Q: What does r2SCAN give for YInI in P-3m1 (remark: doubtful: it includes the strain energy of another functional's geometry)?
A: The E_form is -1.15 eV/atom.

Q: What does LDA give for Pd3C in P6322?
A: The density of states within about 0.2 eV of the Fermi energy is 0.420 states/eV per atom.

Q: What does PET-OMat-S (machine-learned potential) give for TiMoPbC in P63mc?
A: The lowest ω_opt(Γ) (< 0 if imaginary) is 44.99 cm-1.

Task: estimate the PBEsol result for TlInF2 in Amm2.
Answer: CBM effective mass 0.43 m_0

Q: What does PBEsol give for CaZrTi2O7 in C2?
A: The calculated min. direct gap is 3.808 eV.

Task: estimate the HSE06 result for Na2PtC6N6 in P-31m (remark: doubtful).
Answer: reciprocal of the direction-averaged inverse hole effective mass 3.011 m_0

Q: What does MS1 give for ZrIrSi in Pnma?
A: The average volume per atom is 15.9 Å3/atom.

Q: What does HSE06 give for ordered AgPdSb0.5As0.5 in P4mm (in the Rh2Pd2SbAs lattice)?
A: The calculated band gap is 0.00 eV.

Q: What does r2SCAN give for WNi5PtCu5 in Cm (pressure: 10 GPa)?
A: The average volume per atom is 11.2 Å3/atom.

Task: estimate the PET-OMat-S (machine-learned potential) result for U2RuGa8 in P4/mmm (+2.4% uniaxial deformation along [001]) (remark: not the ground state).
Answer: strain energy Es 3.716 meV atom⁻¹ and uniaxial stress (tension positive) 2.526 GPa

Task: estimate the MACE-MPA-0 (machine-learned potential) result for Cd3Hg3SSe5 in Cm.
Answer: lowest ω_opt(Γ) (< 0 if imaginary) 18.80 cm-1

Q: What does PBEsol give for Ti7Bi in I4/mmm?
A: The density of states within about 0.2 eV of the Fermi energy is 1.355 states/eV per atom.